Simulation summary

tetragonal Rh-Co compound Rh8Co (space group I4/mmm) by MACE-MPA-0 (machine-learned potential) (remark: not the ground state) => C44 181.3 GPa, VRH Poisson's ratio 0.280, speed of sound (longitudinal, polycrystalline) 6.330 km/s, transverse sound velocity vt of the polycrystalline aggregate 3.498 km/s, θD from elastic constants 482.4 K
rhombohedral Ir-Co-Ni-Ga compound IrCo2NiGa4 (space group R-3m) by DFT (PBEsol) => magnetization M 0.17 μB/atom
rhombohedral Sc2Te3 (scandium sesquitelluride) (space group R-3), (11-20) slab, 14.1 Å thick film by HSE06 hybrid DFT => VBM depth below vacuum 5.93 eV
tetragonal Sc-Co-Cu compound Sc4CoCu3(110) surface (space group P4/mmm), 6.7 Å thick film by HSE06 hybrid DFT => density of states within about 0.2 eV of the Fermi energy 0.572 states/eV per atom, near-EF spin polarization 0.78 %, maximum spin magnetic moment on a single atom 1.627 μB
monoclinic hafnium zirconium titanium selenide Hf2ZrTiSe8 (space group C2/m) by r2SCAN+D3(BJ) => enthalpy of mixing ΔH_mix from the R-3m end members Hf3TiSe8 and Zr3TiSe8 0.433 meV per atom
tetragonal thallium copper manganese selenide TlCuMnSe2 (space group I-4m2) by DFT (PBEsol) (remark: not the ground state; doubtful: the moment doesn't fit the electron count, so bands are partly filled on this k-mesh) => maximum spin magnetic moment on a single atom 3.991 μB
MgLa2 (space group P4/mmm), (110) surface, 5.3 Å film by r2SCAN meta-GGA => surface formation energy 0.76 J m-2
monoclinic In2Al2N3Sb (space group Pm) by GAM => density of states within about 0.4 eV of the Fermi energy 0.141 states/eV per atom
tetragonal manganese nickel sulfide Mn5NiS8 (space group I-4m2), point defect Fe_Mn (4-fold site), 1 out of 10 by vdW-DF-cx (remark: doubtful: it includes the strain energy of another functional's geometry) => ΔE_sub 0.14 eV
orthorhombic Ca-Zn-In compound Ca2Zn7In (space group C222), point defect Li_Zn (site 3 of 5), 1 out of 21 by DFT (PBEsol) => density of states within about 0.4 eV of the Fermi energy 0.449 states/eV per atom
orthorhombic scandium silicide Sc2Si3(100) surface (space group Fdd2), 4.5 Å thick film by MS1 (remark: doubtful: it includes the strain energy of another functional's geometry) => surface formation energy 1.10 J m-2
monoclinic AgGaP2S6 (space group C2), atomically thin sheet, 2 ML by TASK => VBM depth below vacuum 6.01 eV
rhombohedral La2SeF2Cl2 (space group R-3m), neutral point defect V_La, 28-atom supercell by r2SCAN+D3(BJ)-ATM (remark: doubtful: the cell, or its vacuum, may be too small for this result) => cell spin magnetic moment 1 μB, maximum spin magnetic moment on a single atom 0.676 μB
RuSn2 (space group I4/mcm), Ag substituting for Ru, 1 in 8 by HSE06 hybrid DFT => density of states within about 0.4 eV of the Fermi energy 0.370 states/eV per atom
Cs3SnPSe7 (space group P-1), neutral Se vacancy (site 4 of 7), 24-atom cell by DFT-LDA => calculated largest energy gap near the Fermi level 1.259 eV, calculated highest occupied to lowest unoccupied eigenvalue gap 1.259 eV; vs experiment: undoped Cs3SnPSe7 (triclinic, P-1): band gap = 2.09 eV
trigonal lithium palladium bromide Li2PdBr6 (space group P-31m), atomically thin sheet, layer number N = 1 by rVV10 => calculated band gap Eg 1.16 eV
triclinic C3NH5Br (space group P-1) by optPBE-vdW => calculated band gap Eg 3.59 eV
Tl2HSBr, (100) slab, slab thickness of about 12 Å, indexed in the ordered cell, Tl atoms nearest the surface replaced with In by HSE06 hybrid DFT => calculated band gap Eg 2.31 eV
rhombohedral Sc-Au-In compound Sc4Au3In(11-20) surface (space group R-3m), 7.2 Å thick film by DFT (PBEsol) => workfunction 3.86 eV
cubic Ta-Nb compound Ta7Nb9 (space group Pm-3m) by OFR2 => density of states within about 0.4 eV of the Fermi energy 1.434 states/eV per atom
tetragonal CuBS2 (space group I-42d) by r2SCAN meta-GGA => C44 87.50 GPa, VRH Poisson's ratio 0.262, speed of sound (longitudinal, polycrystalline) 7.245 km/s, transverse sound velocity vt of the polycrystalline aggregate 4.112 km/s, θD from elastic constants 564.1 K
yttrium hypocarbide electride(10-11) surface, 9.1 Å thick film by r2SCAN meta-GGA => calculated band gap Eg 0.00 eV; vs experiment: bulk Y2C (R-3m): band gap = 0 eV (metallic, no gap)
trigonal La-Pd-Al compound La2Pd6Al (space group P-3m1) by rMS-RPBEl (remark: doubtful: it includes the strain energy of another functional's geometry) => E_form -0.86 eV/atom
ilmenite CdSnO3 (space group R-3), Ca substituting for Sn, 1 in 8 by r2SCAN meta-GGA => cell parameter a 5.518 Å, lattice constant c 14.94 Å, average of the 6 shortest interatomic distances from the doping site 2.316 Å, volume change per atom 0.983 %
MoCoNi2Si5 (space group I-4m2), neutral Mo-on-Co antisite, 45-atom cell, from the pure elements by r2SCAN meta-GGA => defect formation enthalpy ΔHf 2.19 eV
Cs3F2Cl (space group P-3m1) by HSE06 hybrid DFT => E_form -2.48 eV/atom
rhombohedral titanium rhodium nickel antimonide Ti2RhNiSb2 (space group R3m), point defect Ga_Sb (next to 3 Ni, 1 Rh and 6 Ti), 1 out of 8 by r2SCAN meta-GGA => density of states within about 0.4 eV of the Fermi energy 0.682 states/eV per atom
Li2GeF6 (space group P42/mnm) by HISS => calculated band gap Eg 10.14 eV
wurtzite BeO (space group P63mc) by DFT-LDA => calculated largest energy gap near the Fermi level 7.656 eV, calculated highest occupied to lowest unoccupied eigenvalue gap 7.656 eV; vs experiment: band gap = 10.5 eV (wurtzite, approximate value)
tetragonal Ta-Mo compound TaMo2 (space group I4/mmm) by optB88-vdW => density of states within about 0.4 eV of the Fermi energy 0.493 states/eV per atom
CsPbBiCl6 (space group P312), (11-20) surface, 14.6 Å film by PET-OMat-S (machine-learned potential) => surface formation energy 0.15 J m-2
FePtPdCu (space group I-4m2), neutral Cu-on-Fe antisite, 32-atom cell by r2SCAN meta-GGA => density of states within about 0.4 eV of the Fermi energy 0.427 states/eV per atom, near-EF spin polarization -40.07 %, cell spin magnetic moment 28.68 μB, maximum spin magnetic moment on a single atom 3.499 μB